Calculated properties

hexagonal Cd (P6$_3$/mmc, no. 194), 1/3[1$\bar{1}$00](0001) slip by RPBE on r²SCAN geometries (remark: not checked against measurements) -> γ$_{usf}$ with in-plane atomic positions held fixed and relaxation along the plane normal 25.3 mJ/m², γ-surface energy at the full slip vector, atoms relaxed only perpendicular to the slip plane 22.2 mJ/m²
dissociative electron capture by gaseous Se(CF$_3$)Cl to give Se(CF$_3$) + Cl⁻ by ωB97M-V//ωB97X-D3(BJ) (remark: not checked against measurements) -> thermodynamic energy threshold E$_{thr}$ at 0 K -1.00 eV